DFT results

Within HSE06 on r2SCAN geometries, an O atom (neighbours Ga at 1.85 Å (which has 4 O), Zn at 2.05 Å (5 O), In at 2.19 Å (4 O), In at 2.39 Å (6 O); 2.62 Å from the defect) at interstitial H (charge -1; as H on metal; nearest metals In at 1.8 Å, Zn at 2.0 Å, In at 2.8 Å, Ga at 2.9 Å and Zn at 3.2 Å) in amorphous InGaZnO_x (In/Ga/Zn molar ratio 1/3/2) (remark: such values missed their lab check; a learned potential made the glass; usually not the lowest form at this charge) is found to have a ¹⁷O C_Q of -2.92 MHz and a ηQ of 0.36.
the isolated neutral Y–Zr diatomic system (lowest electronic state found, classical scattering, repulsive part of the potential, vs. center-of-mass energy) was studied in scalar-relativistic PBE0 (remark: not checked against measurements), where its transport cross section at 100 eV equals 4.88 Å², its transport cross section at 300 eV equals 3.10 Å², its transport cross section at 1000 eV equals 1.66 Å² and its transport cross section at 3000 eV equals 0.858 Å².
Within r2SCAN-D4/SMD//B3LYP-D4, the aqueous cleavage of the Ge-Sn bond of GeF3-SnH3 (a cluster model of GeSn) by OH⁻ (3 further explicit waters, etchant at 1 mol/L, associative path) (remark: this method missed its lab check) is found to have a Gibbs free energy of the fourth transition state (H transfer) relative to the separated reactants at 25 °C of 25.1 kJ mol⁻¹ and a Gibbs free energy of the product complex relative to the separated reactants at 25 °C of -54.8 kJ mol⁻¹.
Within RPBE//rev-vdW-DF2, the surface reaction CH3C(C)(CH3)NH2_ads → CH3C(C)CH3_ads + NH2_ads over Ir(111) (remark: not checked against measurements) is found to have a ΔrE for separately adsorbed species of -0.14 eV.